First-principles data

r²SCAN run on RuTi intermetallic (space group Pm3̄m, #221), vacancy-mediated migration of Na, on Ru's site, paired with a vacancy of Ru finished: Bader charge of Na (at the transition state) = 0.68 e, magnetic moment of Na (at the transition state) = 0 μB, relaxation volume (at the transition state) = 7.2 Å³, shortest Na-Ti distance (at the transition state) = 2.71 Å, shortest Na-Ru distance (at the transition state) = 3.02 Å